compound & case & theory & remark & X-ray absorption cross-section σ at O K-edge peak 1 of 4 [Mb] & O K-edge XAS peak cross-section (peak 2 of 4) [Mb] & absolute height of the 3rd of 4 oxygen K-edge absorption peaks [Mb] & σ$_{peak}$ (O K-edge, peak 4 of 4) [Mb] \\
\hline
InGaZnO$_4$ with an amorphous structure & O atom (neighbours Ga at 1.85 Å (which has 5 O), In at 2.14 Å (6 O), In at 2.24 Å (6 O)), quenched, defect-free, sample ID 2, 1 eV broadening applied, energy calibrant: measured ZnO peak & LAK with a full core hole on r2SCAN geometries & not checked against measurements; a learned potential made the glass & 0.86 & 0.75 & 0.67 & 0.33 \\